Relaxed structures from a DFT study of the aqueous half-reaction [Cu(C2H6O2)(H2O)5]²⁺ + e⁻ ⇌ [Cu(C2H6O2)(H2O)2]⁺ + 3 H2O; ligand, in any protonation state: ethylene glycol

They can include metastable forms and fragments. Learned potentials proposed many of the starting structures.

A dissolved species (2 C, 1 Cu, 12 H and 5 O atoms, charge +1, singlet), relaxed in B3LYP-D4 in a continuum of water:
20
pbc="F F F"
Cu -1.478 0.25 -0.735
O -0.554 0.406 1.334
C 0.772 0.888 1.582
C 1.861 -0.073 1.154
O 1.813 -0.288 -0.266
H 0.902 1.1 2.656
H 0.86 1.835 1.031
H 2.835 0.36 1.435
H 1.745 -1.039 1.676
O 0.049 1.298 -1.663
O -3.473 0.02 -0.467
O -0.439 -1.801 -0.904
H -0.407 -2.124 -1.818
H 0.064 1.203 -2.628
H -4.033 0.508 -1.093
H -0.713 -0.388 1.867
H 0.456 -1.43 -0.733
H 2.654 -0.667 -0.566
H 0.859 0.845 -1.334
H -3.772 -0.902 -0.526

A dissolved species (2 C, 1 Cu, 10 H and 4 O atoms, charge +1, singlet), relaxed in B3LYP-D4 in a continuum of water:
17
pbc="F F F"
Cu -1.174 1.339 -0.802
O 0.868 0.348 -0.646
C 1.431 -0.291 0.507
C 0.949 -1.709 0.719
O -0.428 -1.714 1.121
H 2.53 -0.308 0.422
H 1.16 0.337 1.368
H 1.565 -2.171 1.509
H 1.076 -2.296 -0.207
O -0.661 3.058 -1.598
O -2.182 -0.204 -0.157
H 0.208 3.396 -1.323
H -2.922 -0.015 0.44
H 1.146 -0.126 -1.446
H -1.281 3.796 -1.476
H -0.727 -2.63 1.228
H -1.558 -0.811 0.339

A dissolved species (2 C, 1 Cu, 8 H and 3 O atoms, charge +1, singlet), relaxed in B3LYP-D4 in a continuum of water:
14
pbc="F F F"
Cu -0.497 -0.979 -0.82
O -0.386 1.014 -0.974
C -0.067 1.691 0.263
C 1.028 0.903 0.942
O 0.554 -0.443 1.101
H 0.282 2.711 0.046
H -0.968 1.735 0.895
H 1.943 0.907 0.327
H 1.25 1.357 1.921
O -0.813 -2.852 -1.277
H -1.125 1.457 -1.421
H 1.285 -1.019 1.371
H -1.575 -3.03 -1.854
H -0.913 -3.452 -0.519

A dissolved species (2 C, 1 Cu, 10 H and 4 O atoms, charge +1, singlet), relaxed in B3LYP-D4 in a continuum of water:
17
pbc="F F F"
Cu 1.255 -0.713 -1.284
O 0.797 0.592 0.5
C -0.377 1.381 0.735
C -1.559 0.583 1.242
O -2.086 -0.247 0.198
H -0.151 2.172 1.469
H -0.622 1.86 -0.224
H -1.254 -0.037 2.103
H -2.336 1.29 1.581
O -0.59 -1.087 -1.815
O 3.217 -0.58 -1.277
H 1.112 0.224 1.341
H -2.74 -0.86 0.569
H -0.786 -2.007 -2.051
H -1.197 -0.844 -1.06
H 3.611 -0.379 -0.411
H 3.707 -1.348 -1.615

A dissolved species with 12 outer waters (2 C, 1 Cu, 36 H and 17 O atoms, charge +1, singlet), relaxed in B3LYP-D4 in a continuum of water:
56
pbc="F F F"
Cu -0.082 -0.004 0.589
O 1.172 0.862 2.093
C 2.319 1.684 1.839
C 3.443 0.968 1.116
O 3.062 0.613 -0.217
H 2.709 2.063 2.798
H 1.97 2.542 1.247
H 4.313 1.645 1.088
H 3.734 0.061 1.676
O 0.554 1.488 -0.998
O -2.061 -0.456 0.525
O 1.397 -1.526 -0.034
H 1.058 -1.881 -0.89
H 0.294 1.058 -1.855
H -2.554 0.274 0.069
H 1.39 0.182 2.791
H 2.114 -0.877 -0.235
H 3.87 0.514 -0.779
H 1.519 1.341 -0.895
H -2.225 -1.279 -0.003
O 5.295 0.381 -1.739
H 5.175 0.768 -2.621
H 5.549 -0.54 -1.909
O -3.208 1.692 -0.648
H -2.534 2.364 -0.341
H -4.068 1.997 -0.323
O 0.069 -2.377 -2.251
H 0.306 -3.139 -2.8
H -0.814 -2.587 -1.853
O -0.236 0.213 -3.249
H -1.207 0.38 -3.275
H -0.143 -0.729 -2.983
O -2.371 -2.624 -1.07
H -2.663 -3.465 -0.687
H -3.044 -2.386 -1.766
O -4.021 -1.791 -3.025
H -3.72 -0.853 -3.118
H -4.957 -1.734 -2.779
O -1.026 2.411 2.843
H -1.717 1.722 2.975
H -0.21 1.888 2.678
O -1.212 3.264 0.201
H -0.505 2.729 -0.226
H -1.166 3.013 1.156
O 1.734 -3.09 2.154
H 2.574 -3.568 2.093
H 1.66 -2.579 1.309
O -2.971 0.729 -3.166
H -3.317 1.347 -3.826
H -3.103 1.166 -2.285
O 1.661 -1.018 3.911
H 2.525 -0.906 4.337
H 1.755 -1.822 3.335
O -2.872 0.309 3.06
H -2.601 -0.314 3.751
H -2.615 -0.121 2.212

A dissolved species with 12 outer waters (2 C, 1 Cu, 34 H and 16 O atoms, charge +1, singlet), relaxed in B3LYP-D4 in a continuum of water:
53
pbc="F F F"
Cu 1.309 -0.01 -1.988
O 0.95 1.928 -0.751
C -0.17 2.802 -0.911
C -1.455 2.245 -0.32
O -1.834 0.993 -0.898
H 0.036 3.776 -0.434
H -0.286 2.969 -1.992
H -1.352 2.123 0.771
H -2.264 2.97 -0.506
O -0.379 0.1 -2.983
O 2.989 -0.725 -1.321
H 1 1.572 0.177
H -1.468 0.256 -0.333
H -0.731 -0.814 -3.15
H -1.015 0.503 -2.336
H 3.373 -0.243 -0.544
H 2.856 -1.672 -1.036
O -0.778 -0.877 0.671
H 0.093 -0.49 0.923
H -0.597 -1.724 0.197
O 2.445 -3.267 -0.687
H 1.457 -3.28 -0.708
H 2.68 -3.5 0.225
O -1.36 -2.407 -3.179
H -1.186 -2.932 -3.975
H -2.352 -2.327 -3.108
O 3.964 0.745 0.747
H 4.869 0.617 1.067
H 3.946 1.627 0.292
O 0.043 1.38 3.816
H -0.738 0.808 3.63
H 0.427 1.043 4.656
O -0.303 -3.158 -0.786
H -0.753 -3.96 -0.479
H -0.684 -2.963 -1.681
O -2.094 -0.221 2.993
H -2.269 -0.989 3.557
H -1.69 -0.589 2.172
O -4.008 -2.059 -2.919
H -4.15 -1.168 -2.505
H -4.415 -2.69 -2.306
O 3.454 3.027 -0.643
H 2.532 2.702 -0.799
H 3.871 3.038 -1.518
O 1.317 0.633 1.551
H 0.997 0.946 2.435
H 2.296 0.613 1.548
O -4.329 0.41 -1.795
H -3.44 0.678 -1.453
H -4.551 1.072 -2.467
O 1.235 0.525 6.2
H 0.615 0.129 6.833
H 1.898 -0.168 6.048
